DFT (r2SCAN) run on GePb₂C₂Sn (No. 119) (remark: doubtful: the cell is unstable against strain in DFT) finished: elastic constant C11 = 119.0 GPa, elastic constant C12 = 30.26 GPa, elastic constant C13 = 62.02 GPa, elastic constant C33 = 62.97 GPa, elastic constant C44 = -66.86 GPa
DFT (r2SCAN) run on SrCa5As3At3 (Cm), at 6 GPa (remark: without LO-TO splitting) finished: highest zone-center phonon frequency = 252 cm⁻¹
hybrid DFT (HSE06) run on La3LuS4TeSe (P1) finished: mean distance from La to its 6 nearest neighbours = 2.948 Å
DFT-PBEsol run on MgTe (No. 160), -1% equibiaxial strain in (0001) finished: energy relative to the unstrained cell = 1.257 meV/atom, mean in-plane stress, positive in tension = -0.608 GPa